Computed values

SevenNet-0 (machine-learned potential) run on Ni5Cu7 (P3m1, #156) finished: elastic constant C44 = 37.31 GPa, Poisson's ratio (Hill average) = 0.360
r2SCAN meta-GGA run on Rh3InPbS2 (R-3m, #166), neutral sulfur vacancy defect, 28-atom host supercell finished: density of states within about 0.4 eV of the Fermi level = 0.379 states/eV per atom